Calculated properties

At the DFT-PBEsol level, the As_Ge defect (site 1 of 2) in tetragonal GeSi3 (P-4m2, tetragonal) (substitution level 1/12) shows a substitution energy of 0.38 eV.
According to rMS-RPBEl, Ru substituting for S in GaS (R-3m) (1 in 14) (remark: doubtful: it includes the strain energy of another functional's geometry) has a substitution energy of 4.99 eV.
According to DFT-HSE06, the Zn_In defect (site 2 of 2) in tetragonal Y12In3Al (P4/mmm, tetragonal) (substitution level 1/6) (remark: doubtful: it includes the strain energy of another functional's geometry) has a substitution energy of 1.14 eV.
According to HSE06+D3(BJ), the Ir_Sn defect in CdI2-type stannic selenide (substitution level 1/9) (remark: doubtful: it includes the strain energy of another functional's geometry) has a substitution energy of 0.23 eV.
At the BEEF-vdW level, the O_Se defect in 2Ha-tantalum(IV) selenide (substitution level 1/16) shows a substitution energy of -2.12 eV.
At the vdW-DF-cx level, the Ti_Y defect in orthorhombic YCo2Ga2 (Cmme, orthorhombic) (substitution level 1/6) (remark: doubtful: it includes the strain energy of another functional's geometry) shows a substitution energy of 1.79 eV.
At the DFT-r2SCAN level, the In_Si defect in monoclinic Zr3GeSi (C2/m, monoclinic) (substitution level 1/6) shows a substitution energy of 1.91 eV.
At the MS1 level, the Ca_Na defect (site 2 of 2) in tetragonal Na2CdSnS4 (I-4, tetragonal) (substitution level 1/8) (remark: doubtful: it includes the strain energy of another functional's geometry) shows a substitution energy of -0.50 eV.
According to vdW-DF-cx, the As_Cu defect in chalcopyrite copper aluminium disulphide (I-42d, tetragonal) (substitution level 1/10) (remark: doubtful: it includes the strain energy of another functional's geometry) has a substitution energy of 2.81 eV.
According to BEEF-vdW, Ga substituting for Zn (site 1 of 2) in Cd3ZnS4 (P3m1) (1 in 6) (remark: doubtful: it includes the strain energy of another functional's geometry) has a substitution energy of 1.02 eV.
At the DFT-PBEsol level, the Na_Ag defect (site 1 of 2) in monoclinic Rb2Ag2GeS4 (C2/c, monoclinic) (substitution level 1/8) shows a substitution energy of -1.44 eV.
According to DFT-r2SCAN, the Al_Nb defect in 2H-niobium(IV) selenide (P63/mmc, hexagonal) (substitution level 1/8) (remark: doubtful: it includes the strain energy of another functional's geometry) has a substitution energy of 2.16 eV.